Formula	System	Functional	Remark	Core-level Hf 4f7/2 binding-energy shift (relative to the substrate's own line) [eV]	Initial-state part of the Hf 4f7/2 shift (relative to the substrate's own line) [eV]	Final-state (screening) part of the Hf 4f7/2 shift (relative to the substrate's own line) [eV]
OH-terminated amorphous HfO2 (6.7 OH nm⁻²)	Hf atom (in Cl2HHfO; bonded to O and 2 Cl, and to 2 O of the surface) of the adsorbed product of the step O-HfCl3* + H2O → O-HfCl2(OH)* + HCl (earlier: HfCl4 binds at O-H and loses Cl as HCl), adsorbed at an areal density of 0.84/nm²	r2SCAN ΔSCF on r2SCAN+rVV10 geometries	its lab check passed, but had no case like this; one small patch, and a learned potential made the glass; the product may have lower forms; less sure for a transition metal in a compound	0.74	0.31	0.43